DFT results

Crystal; Space group; Case; Functional; Remark; Result
sphalerite ZnSe; -; N_Se, charge -1, atom: Se with 4 Zn at 2.44 to 2.55 Å, 3.9 Å from the defect; HSE06 ΔSCF on r2SCAN geometries; such values missed their lab check, which had only other elements; change in selenium 3d binding energy from its perfect-crystal value -0.42 eV
diamond cubic Si; No. 227; Se_Si–Te_Si center, charge 0, atom: Se with 3 Si at 2.43 Å, part of the defect; r2SCAN ΔSCF; "such values missed their lab check, which had only other elements; one k-point can split like atoms by about 0.3 eV; less sure, as charge may have moved towards the hole"; "ΔEB(Se 3d) relative to Se_Si (q = 0) -0.89 eV; final-state contribution to the Se 3d core-level shift relative to Se on the Si site in charge state 0 0.04 eV"